{"formula": "lanthanum gold oxide (LaAuO2)", "sg": "Pnnm", "case": "+0.5% biaxial strain in the (010) plane", "xc": "r2SCAN", "strain energy Es [meV/atom]": 0.327, "mean in-plane stress (negative in compression) [GPa]": 0.803}
{"formula": "cesium vanadium nitride (CsVN2)", "sg": "Fd-3m", "case": "+1% uniaxial strain along [110], other dimensions held", "xc": "r2SCAN", "strain energy Es [meV/atom]": 0.912, "longitudinal stress in uniaxial tension (+) or compression (−) [GPa]": 1.845}
{"formula": "sodium tantalum fluoride (Na3TaF8)", "sg": "C2/c", "case": "+2% biaxial strain in the (100) plane", "xc": "PBEsol", "strain energy Es [meV/atom]": 1.643, "mean in-plane stress (negative in compression) [GPa]": 1.335}
{"formula": "intermetallic Zr5Tl", "sg": "Cmmm", "case": "+2.4% biaxial strain in the (010) plane", "xc": "PET-OMAD-S (machine-learned potential)", "strain energy Es [meV/atom]": 7.348, "mean in-plane stress (negative in compression) [GPa]": 2.048}
{"formula": "PdAu3Sn6", "sg": "P3m1", "case": "-2.4% biaxial strain in the (0001) plane, other dimensions held", "xc": "PBEsol", "strain energy Es [meV/atom]": 18.27, "mean in-plane stress (negative in compression) [GPa]": -5.255}
{"formula": "langasite-type La3Ga5SnO14", "case": "-1% biaxial strain in the (0001) plane", "xc": "PET-OMAD-S (machine-learned potential)", "strain energy Es [meV/atom]": 1.645, "mean in-plane stress (negative in compression) [GPa]": -1.958}
{"formula": "intermetallic Ti2PtAl3", "sg": "P6_3/mmc", "case": "+3% biaxial strain in the (0001) plane, other dimensions held", "xc": "PBEsol", "remark": "doubtful", "strain energy Es [meV/atom]": 25.19}
{"formula": "MnPt7", "sg": "Cmmm", "case": "+0.75% biaxial strain in the (001) plane", "xc": "SevenNet-l3i5 (machine-learned potential)", "strain energy Es [meV/atom]": 1.084, "mean in-plane stress (negative in compression) [GPa]": 1.496}
{"formula": "inverse perovskite Ti3InN", "case": "-1.6% uniaxial strain along [001]", "xc": "r2SCAN", "strain energy Es [meV/atom]": -1.482, "longitudinal stress in uniaxial tension (+) or compression (−) [GPa]": 0.872}
{"formula": "A15 Nb3Si", "sg": "Pm-3n", "case": "-1.5% biaxial strain in the (001) plane", "xc": "r2SCAN", "remark": "doubtful", "strain energy Es [meV/atom]": 6.353}
{"formula": "cadmium zinc sulfide (CdZn5S6)", "sg": "R3", "case": "+1.5% uniaxial strain along [11-20]", "xc": "PET-OMat-S+D3(BJ) (machine-learned potential)", "strain energy Es [meV/atom]": 1.179, "longitudinal stress in uniaxial tension (+) or compression (−) [GPa]": 1.223}
{"formula": "HT-TiPtGe", "sg": "Pnma", "case": "-0.75% biaxial strain in the (001) plane", "xc": "PBEsol", "strain energy Es [meV/atom]": 1.898, "mean in-plane stress (negative in compression) [GPa]": -2.311}